Simulation summary

Within r2SCAN, tristrontium tungstate (Sr₃WO₆) (P2₁/c, no. 14) is found to have a mass density of 6.30 g/cm³, an energy relative to competing phases of -22 meV per atom and an E_coh of 6.03 eV per atom.

fluorite-type nickel disilicide was studied in r2SCAN, where its mass density equals 4.88 g/cm³, its energy relative to competing phases equals -27 meV per atom and its density of states at the Fermi level equals 0.27 per eV per atom. Measurements on it find a density of 4.83 g/cm³ (cubic, 298 K).

Within r²SCAN+D4, Mo₂Si₂P₅ (R3m, no. 160) is found to have a mass density of 4.25 g/cm³, an energy relative to competing phases of 21 meV per atom and a density of states at the Fermi level of 0.10 per eV per atom.

Ba₄Sn₃SbO₁₂ (Im3̄m, no. 229) was studied in PBEsol, where its mass density equals 7.07 g/cm³, its energy relative to competing phases equals 7 meV per atom and its density of states at the Fermi level equals 0.05 per eV per atom.

Within r2SCAN, lithium oxalate (Li₂C₂O₄) (P2₁/c, no. 14) is found to have a mass density of 2.27 g/cm³, an energy relative to competing phases of 65 meV per atom and an E_coh of 5.43 eV per atom.

Within r2SCAN, ZnAlSbTe (R3m, no. 160) is found to have a mass density of 4.88 g/cm³, an energy relative to competing phases of 9 meV per atom and an E_coh of 2.88 eV per atom.

MgPo (R-3m) was studied in r²SCAN+rVV10, where its mass density equals 6.81 g/cm³, its energy relative to competing phases equals 19 meV per atom and its E_coh equals 2.84 eV per atom. Measurements on MgPo (NiAs type, P63/mmc) find a density of 6.7 g/cm³ (calculated from lattice parameters).

Within r2SCAN, Mg2AlNbO6 (R3) is found to have a mass density of 4.31 g/cm³, an energy relative to competing phases of 40 meV per atom and an E_coh of 6.10 eV per atom.

Within r2SCAN, rubidium potassium magnesium chloride (RbKMgCl₄) (Pnma, no. 62) is found to have a mass density of 1.92 g/cm³, an energy relative to competing phases of 36 meV per atom and an E_coh of 3.42 eV per atom.

stannite CuZn2GaSe4 (I-42m) was studied in r2SCAN, where its mass density equals 5.41 g/cm³, its energy relative to competing phases equals 4 meV per atom and its E_coh equals 3.18 eV per atom.

V2Mo2H (P-4m2) was studied in r2SCAN, where its mass density equals 8.11 g/cm³ and its density of states at the Fermi level equals 0.396 per eV per atom.

Within r2SCAN, intermetallic MnFeNi₄ (C2/m, no. 12) is found to have a mass density of 8.51 g/cm³, an energy relative to competing phases of 95 meV per atom, an E_coh of 4.49 eV per atom and a density of states at the Fermi level of 0.60 per eV per atom.

Co3Pd2O9 (P-1) was studied in r2SCAN, where its mass density equals 6.73 g/cm³, its energy relative to competing phases equals 40 meV per atom and its E_coh equals 4.29 eV per atom.

Within r²SCAN+rVV10, PtIn (Pm-3m) is found to have a mass density of 14.74 g/cm³, an energy relative to competing phases of 122 meV per atom, an E_coh of 4.86 eV per atom and a density of states at the Fermi level of 0.31 per eV per atom.

Within r²SCAN+rVV10, CdIn4Al2As4Se4 (I-4m2) is found to have a mass density of 5.02 g/cm³, an energy relative to competing phases of 79 meV per atom and an E_coh of 3.39 eV per atom.

Within r²SCAN+rVV10, rubidium indium phosphide (RbInP) (C2/m, no. 12) is found to have a mass density of 4.50 g/cm³, an energy relative to competing phases of -102 meV per atom and an E_coh of 2.88 eV per atom.

Within r2SCAN, AlAsO4 (P-1) is found to have a mass density of 5.20 g/cm³, an energy relative to competing phases of 35 meV per atom and an E_coh of 5.11 eV per atom. Experimentally, AlAsO4 (trigonal, P3121) has a density of 3.359 g/cm³.

zinc manganese oxide (Zn₃MnO₄) (Pmn2₁, no. 31) was studied in r²SCAN+U, where its mass density equals 5.35 g/cm³ and its energy relative to competing phases equals 12 meV per atom.

CaPtO3 (R-3) was studied in r2SCAN, where its mass density equals 7.38 g/cm³, its energy relative to competing phases equals 76 meV per atom and its E_coh equals 4.97 eV per atom.

Be₂ZnPo₃ (Fdd2, no. 43) was studied in r2SCAN, where its mass density equals 7.21 g/cm³, its energy relative to competing phases equals 9 meV per atom and its E_coh equals 2.78 eV per atom.

Within r2SCAN, LiPdGa (P3m1) is found to have a mass density of 7.27 g/cm³, an energy relative to competing phases of 50 meV per atom, an E_coh of 3.41 eV per atom and a density of states at the Fermi level of 0.35 per eV per atom.

LiAl₄O₅(OH)₃ (R3m, no. 160) was studied in r2SCAN, where its mass density equals 3.28 g/cm³, its energy relative to competing phases equals 26 meV per atom and its E_coh equals 5.44 eV per atom.

nitronium hexafluoroantimonate ((NO₂)SbF₆) (Cmmm, no. 65) was studied in r²SCAN+rVV10, where its mass density equals 3.62 g/cm³, its energy relative to competing phases equals -77 meV per atom and its E_coh equals 3.66 eV per atom.

Within r2SCAN, Ba3Yb2Co2N4 (Pccn) is found to have a mass density of 6.73 g/cm³, an energy relative to competing phases of 130 meV per atom, an E_coh of 4.28 eV per atom and a density of states at the Fermi level of 0.71 per eV per atom.

hafnium tantalum niobium carbide (HfTa₉Nb₂C₆) (P31m, no. 157) was studied in r2SCAN, where its mass density equals 13.58 g/cm³, its energy relative to competing phases equals 15 meV per atom, its E_coh equals 8.26 eV per atom and its density of states at the Fermi level equals 0.18 per eV per atom.

vanadium cobalt arsenide (VCoAs) (F4̄3m, no. 216) was studied in OFR2, where its mass density equals 7.47 g/cm³ and its density of states at the Fermi level equals 0.84 per eV per atom.

Within r2SCAN, B2O3 (P3121) is found to have a mass density of 1.14 g/cm³, an energy relative to competing phases of 42 meV per atom and an E_coh of 6.68 eV per atom. Experimentally, B2O3 (amorphous) has a density of 1.84 g/cm³ (commercial glass, from specific gravity). Experimentally, B2O3 (phase not stated) has a cohesive energy of 6.18 eV per atom.

NaSr₂MgRe₂O₉ (P4/mmm, no. 123) was studied in r2SCAN, where its mass density equals 6.75 g/cm³, its energy relative to competing phases equals 107 meV per atom, its E_coh equals 5.47 eV per atom and its density of states at the Fermi level equals 0.21 per eV per atom.

Sn₆SiO₈ (F4̄3m, no. 216) was studied in r2SCAN, where its mass density equals 5.19 g/cm³, its energy relative to competing phases equals 54 meV per atom and its E_coh equals 4.80 eV per atom.

Within r2SCAN, yttrium gold silicide (YAu₂Si₂) (P4/nmm, no. 129) is found to have a mass density of 9.64 g/cm³, an energy relative to competing phases of 61 meV per atom, an E_coh of 4.59 eV per atom and a density of states at the Fermi level of 0.28 per eV per atom.

dysprosium tantalum nitride (DyTaN₂) (Pnma, no. 62) was studied in r2SCAN, where its mass density equals 12.35 g/cm³, its energy relative to competing phases equals 10 meV per atom and its density of states at the Fermi level equals 0.11 per eV per atom.

Within r2SCAN, SrPd2Al2 (I4/mmm) is found to have a mass density of 5.72 g/cm³, an energy relative to competing phases of 58 meV per atom, an E_coh of 4.16 eV per atom and a density of states at the Fermi level of 0.51 per eV per atom.